Simulation summary

| Crystal | Space group | Functional | Computed band-gap energy [eV] |
|---|---|---|---|
| ordered Cd0.75Hg0.25SbAs | No. 160 | rSCAN | 0.00 |